Computed values

OH-terminated α-cristobalite SiO<sub>2</sub>(101) with 4.9 OH nm⁻² as single silanols, reaction O-AlEt2* + H → O-AlEt(CH2CH2)* + H2 (hydrogen abstraction by a radical; following O-H* + AlEt3 → O-AlEt2* + C2H6; the grafted Al is bonded to one O and one OH of the surface), 1.63 nm² supercell | HSE06-D3(BJ)//r²SCAN+rVV10 (remark: not checked against measurements) | reaction energy (from the separated reactants to the separated products) -0.21 eV | reaction energy (from the separated reactants to the adsorbed products, before desorption) -0.26 eV | desorption energy of the gaseous product 0.05 eV
the reaction cyclo[C(CH2CH3)(O)CHCCHCH]* + O* → cyclo[C(CH2CH3)(O)CCCHCH]* + OH* on Rh(211) | RPBE//rev-vdW-DF2 (remark: not checked against measurements) | reaction energy (each species adsorbed separately) -0.33 eV
Ru(CH<sub>2</sub>C(CH)CH<sub>2</sub>)(C<sub>6</sub>H<sub>6</sub>)* → Ru(C<sub>6</sub>H<sub>6</sub>)* + CH<sub>2</sub>C(CH)CH<sub>2</sub>* on Ru(0001) | rev-vdW-DF2 (remark: this method puts whole depositions too far uphill) | reaction energy (each species adsorbed separately) 0.04 eV
breakdown of CNH<sub>2</sub> already adsorbed on Al-terminated RuAl(100) into NH<sub>2</sub>* and adsorbed C | RPBE//rev-vdW-DF2 (remark: not checked against measurements) | reaction energy (each species adsorbed separately) -0.93 eV
(001) facet of CuCl<sub>2</sub>, ligand transfer Cl* + Zn(C2H5)2 → C2H5* + ZnCl(C2H5), which hands C2H5 to a top Cu atom (originally bonded to 4 Cl), 1.67 nm² surface cell | HSE06-D3(BJ)//r²SCAN+rVV10 (remark: not checked against measurements; a lower magnetic state may exist; the product has a lower form) | reaction energy (from the separated reactants to the separated products) 1.10 eV
Al(N(CH<sub>3</sub>)<sub>2</sub>)Cl<sub>2</sub>* → Al(N(CH<sub>3</sub>)<sub>2</sub>)Cl* + Cl* on the Al-terminated Al<sub>3</sub>Ti(110) surface | r²SCAN+rVV10//rev-vdW-DF2 (remark: this method puts whole depositions too far uphill) | reaction energy (each species adsorbed separately) 0.25 eV
the reaction MoO2Br* → MoOBr* + O* on Mo(321) | RPBE//rev-vdW-DF2 (remark: this method puts whole depositions too far uphill) | reaction energy (each species adsorbed separately) -0.53 eV
the reaction CH3CH2C(O)CHCCHC* → CH3CH2C(O)CHCCC* + H* on Ir(211) | RPBE//rev-vdW-DF2 (remark: not checked against measurements) | reaction energy (each species adsorbed separately) 0.02 eV
fragmentation of surface-bound Al(N(CH<sub>3</sub>)<sub>2</sub>)(acac) into Al(N(CH<sub>3</sub>)<sub>2</sub>) and acetylacetonate adsorbates on IrAl(110) terminated by aluminum and iridium, acac: acetylacetonate | r²SCAN+rVV10//rev-vdW-DF2 (remark: this method puts whole depositions too far uphill) | reaction energy (each species adsorbed separately) 1.02 eV
amorphous HfO2 with 6.7 OH per nm², reaction [CH3S]* + Hf(NMe2)4 → NMe2* + [CH3S]Hf(NMe2)3 (Hf(NMe2)4 = tetrakis(dimethylamido)hafnium) at a full inhibitor layer of methanethiol (bound by MeSH + OH* → CH3S* + H2O; 3.3 per nm²), 1.19 nm² cell | rev-vdW-DF2//r²SCAN+rVV10 (remark: not checked against measurements; one patch of a glass that a learned potential made; the separated products may be too high) | reaction energy (from the separated reactants to the separated products) -0.07 eV
SiH<sub>3</sub>OH* → SiH<sub>2</sub>OH* + H* on W(110) | r²SCAN+rVV10//rev-vdW-DF2 (remark: not checked against measurements) | reaction energy (each species adsorbed separately) -0.40 eV
the reaction SiBrCl2* → SiCl2* + Br* on Si/Ti-terminated C54-TiSi2(131) (axes a < b < c) | RPBE//rev-vdW-DF2 (remark: not checked against measurements) | reaction energy (each species adsorbed separately) -1.09 eV